Calculated properties

[GGA-PBEsol] Ag₂GeS₂Te (No. 44), +3% shear, axes [001] and [100]: E_strained − E_unstrained = 1.298 meV/atom, shearing stress = 0.570 GPa
[MACE-MPA-0+D3(BJ) (machine-learned potential)] Hf₂Zr₂S₇Se (No. 156), +2% uniaxial strain parallel to [0001]: E_strained − E_unstrained = 1.101 meV/atom, σ_uniaxial (tensile > 0) = 0.736 GPa
[GGA-PBEsol] Cs₂RbKCd₄P₄ (No. 12), ε_biax = +1% in the (010) plane: E_strained − E_unstrained = 0.979 meV/atom, direction-averaged in-plane stress σ_ip (positive for tension) = 0.621 GPa
[r²SCAN] In₆P₃AsSb₂ (No. 156), +1% uniaxial strain parallel to [0001]: E_strained − E_unstrained = 0.854 meV/atom, σ_uniaxial (tensile > 0) = 0.944 GPa
[rSCAN] MgPd₃Cu₂ (No. 164), ε_biax = +4.5% in the (101̄0) plane: E_strained − E_unstrained = 33.81 meV/atom, direction-averaged in-plane stress σ_ip (positive for tension) = 8.154 GPa
[PET-OMat-S (machine-learned potential)] NbCrMo₂C₂N₂ (No. 164), +1.5% uniaxial strain parallel to [112̄0]: E_strained − E_unstrained = 3.145 meV/atom, σ_uniaxial (tensile > 0) = 6.633 GPa
[PET-OMat-S (machine-learned potential)] Sn₄CGe₃ (No. 156), +5.4% shear, axes [0001] and [11̄00]: E_strained − E_unstrained = 5.466 meV/atom, shearing stress = 1.194 GPa
[rev-vdW-DF2] GeAsSe (No. 52), +1.5% uniaxial strain parallel to [100]: E_strained − E_unstrained = 0.746 meV/atom, σ_uniaxial (tensile > 0) = 0.645 GPa
[MACE-MPA-0+D3(BJ) (machine-learned potential)] BaLuAgS3 (Cmcm), +1% biaxial strain in the (001) plane: E_strained − E_unstrained = 1.771 meV/atom, direction-averaged in-plane stress σ_ip (positive for tension) = 1.211 GPa
[SevenNet-l3i5 (machine-learned potential)] CuZr (No. 8), -3% uniaxial strain parallel to [001]: E_strained − E_unstrained = 2.005 meV/atom, σ_uniaxial (tensile > 0) = -1.194 GPa
[GGA-PBEsol] okayamalite (Ca₂B₂SiO₇), +2% uniaxial strain parallel to [100]: E_strained − E_unstrained = 3.047 meV/atom, σ_uniaxial (tensile > 0) = 4.903 GPa
[PET-MAD-S 1.6 (machine-learned potential)] In₄N₃P (No. 8), ε_biax = +2.4% in the (001) plane: E_strained − E_unstrained = 11.21 meV/atom, direction-averaged in-plane stress σ_ip (positive for tension) = 4.150 GPa
[CHGNet 0.3.0 (machine-learned potential)] La₂Pd₂Ag (No. 65), ε_biax = -3% in the (001) plane: E_strained − E_unstrained = 9.633 meV/atom, direction-averaged in-plane stress σ_ip (positive for tension) = -2.123 GPa
[GGA-PBEsol] Zn₄InAlO₇ (No. 194), -2.4% [11̄00] uniaxial strain, lateral dimensions fixed: E_strained − E_unstrained = 5.960 meV/atom, σ_uniaxial (tensile > 0) = -5.780 GPa
[PET-OMat-S (machine-learned potential)] PuPd2Si2 (I4/mmm), +2.4% biaxial strain in the (110) plane: E_strained − E_unstrained = 12.65 meV/atom, direction-averaged in-plane stress σ_ip (positive for tension) = 4.883 GPa
[MACE-MPA-0 (machine-learned potential)] Sc4PAsBi2 (P2/m), -3% biaxial strain in the (010) plane, other dimensions held: E_strained − E_unstrained = 25.64 meV/atom, direction-averaged in-plane stress σ_ip (positive for tension) = -6.396 GPa
[MACE-MPA-0 (machine-learned potential)] ZrWCoSi₂ (No. 119), ε_biax = +3% in the (001) plane: E_strained − E_unstrained = 15.15 meV/atom, direction-averaged in-plane stress σ_ip (positive for tension) = 5.107 GPa
[SevenNet-l3i5 (machine-learned potential)] TiCo₅Al₄ (No. 123), +1% uniaxial strain parallel to [110]: E_strained − E_unstrained = 0.729 meV/atom, σ_uniaxial (tensile > 0) = 1.947 GPa
[PET-OMat-S (machine-learned potential)] Ba₃In₂O₆ (No. 139), ε_biax = -0.8% in the (001) plane: E_strained − E_unstrained = 1.388 meV/atom, direction-averaged in-plane stress σ_ip (positive for tension) = -1.561 GPa
[PET-OMat-S (machine-learned potential)] Co₃Pd₄Ni (No. 25), +1% uniaxial strain parallel to [010]: E_strained − E_unstrained = 0.892 meV/atom, σ_uniaxial (tensile > 0) = 2.138 GPa
[GGA-PBEsol] CsRbH2 (P4/mmm), +2.4% biaxial strain in the (110) plane: E_strained − E_unstrained = 2.419 meV/atom, direction-averaged in-plane stress σ_ip (positive for tension) = 0.696 GPa
[optPBE-vdW] alpha-plumbic oxide, +1.6% uniaxial strain parallel to [001]: E_strained − E_unstrained = 1.021 meV/atom, σ_uniaxial (tensile > 0) = 1.653 GPa
[r2SCAN+D3(BJ)] C₄H₅NO₄Se (No. 2), +2.4% [010] uniaxial strain, lateral dimensions fixed (remark: doubtful: it relaxed to a cell whose proportions differ from the given one's by over 8%): E_strained − E_unstrained = 0.289 meV/atom, σ_uniaxial (tensile > 0) = 0.356 GPa
[r²SCAN] Ti₄Mn₃Fe (No. 123), ε_biax = +3% in the (100) plane (remark: doubtful): E_strained − E_unstrained = 26.28 meV/atom